First-principles data

## Mo₃Si₃W₂ (C2/c), bismuth-for-silicon substitution (next to 4 Mo, 2 Si and 4 W), site fraction 1/12
r2SCAN meta-GGA results
lattice constant a: 10.93 Å
lattice constant b: 9.722 Å
lattice constant c: 4.962 Å
mean distance from the doped site to its 10 nearest neighbours: 2.716 Å
change in volume per atom: 3.189 %

## CGe₃Si (R3m), antimony-for-silicon substitution (site 1 of 2), site fraction 1/8
DFT (PBEsol) results
lattice constant a: 3.704 Å
lattice constant c: 46.02 Å
mean distance from the doped site to its 4 nearest neighbours: 2.552 Å
change in volume per atom: 1.808 %

## ordered Ge₁.₅Si₃.₅C (Cm)
r2SCAN meta-GGA results
lattice constant a: 15.79 Å
lattice constant b: 3.596 Å
lattice constant c: 7.377 Å
density: 3.572 g/cm³
mean distance to the nearest neighbour: 2.100 Å
β of the conventional cell: 103.4 °

## NaBiTi2O6 (R3), Sb substituting for Ti (3-fold site), 1 in 8
r2SCAN meta-GGA results
lattice constant a: 5.489 Å
lattice constant c: 13.65 Å
mean distance from the doped site to its 3 nearest neighbours: 1.965 Å
change in volume per atom: 1.013 %